DFT results

Task: estimate the r2SCAN+rVV10 result for the Zr₂S(801) surface [Pnma].
Answer: workfunction 3.7 eV